Calculations on Ba2Cu2Se3 (#2) with DFT (r2SCAN) yield a theoretical density of 4.93 g cm⁻³, a decomposition energy (negative if stable) of 52 meV atom⁻¹ and an energy of cohesion of 4.16 eV/atom.
Calculations on InZrN (#115) with DFT (r2SCAN) yield a theoretical density of 7.12 g cm⁻³, an energy of cohesion of 5.56 eV/atom and an electronic density of states at the Fermi level N(EF) of 0.36 per eV per atom.
Calculations on TaFeAl2 (#12) with DFT (r2SCAN) yield a theoretical density of 8.42 g cm⁻³, a decomposition energy (negative if stable) of 66 meV atom⁻¹, an energy of cohesion of 5.23 eV/atom and an electronic density of states at the Fermi level N(EF) of 0.19 per eV per atom.
Calculations on Ba3HfO5 (#129) with DFT (r2SCAN) yield a theoretical density of 6.89 g cm⁻³, a decomposition energy (negative if stable) of 11 meV atom⁻¹ and an energy of cohesion of 6.23 eV/atom.
Calculations on MnAlSi2 (#51) with DFT (r2SCAN) yield a theoretical density of 4.04 g cm⁻³, a decomposition energy (negative if stable) of 175 meV atom⁻¹, an energy of cohesion of 4.10 eV/atom and an electronic density of states at the Fermi level N(EF) of 0.14 per eV per atom.
Calculations on BaSm2MnHPO2F2 (R3m) with DFT (r2SCAN) yield a theoretical density of 5.95 g cm⁻³ and a decomposition energy (negative if stable) of 90 meV atom⁻¹.
With DFT (r2SCAN), we obtain for NiZrWN4 (#2) a theoretical density of 7.64 g cm⁻³ and an energy of cohesion of 6.06 eV/atom.
Calculations on ZrZnBi (#129) (treated as non-magnetic) with r²SCAN+rVV10 yield a theoretical density of 8.97 g cm⁻³, an energy of cohesion of 3.52 eV/atom and an electronic density of states at the Fermi level N(EF) of 0.799 per eV per atom.
With DFT (r2SCAN), we obtain for Fe18Al20Ge (#10) a theoretical density of 5.22 g cm⁻³, a decomposition energy (negative if stable) of 66 meV atom⁻¹, an energy of cohesion of 4.27 eV/atom and an electronic density of states at the Fermi level N(EF) of 0.53 per eV per atom.
Calculations on PaNiAg4 (#63) with DFT (r2SCAN) yield a theoretical density of 11.32 g cm⁻³, a decomposition energy (negative if stable) of 32 meV atom⁻¹, an energy of cohesion of 3.83 eV/atom and an electronic density of states at the Fermi level N(EF) of 0.57 per eV per atom.
Calculations on ordered Sc0.75Ga0.25N (#166) with DFT (r2SCAN) yield a theoretical density of 4.98 g cm⁻³, a decomposition energy (negative if stable) of 141 meV atom⁻¹ and an energy of cohesion of 5.92 eV/atom.
Experimentally, ZnO (P63mc) has a cohesive energy of 173.8 kcal/mol. Experimentally, ZnO (zincite, P63mc) has a density of 5.6 g/cm³ (synthetic). With DFT (r2SCAN), we obtain for h-BN-type zinc monoxide a theoretical density of 5.95 g cm⁻³, a decomposition energy (negative if stable) of 59 meV atom⁻¹ and an energy of cohesion of 3.71 eV/atom.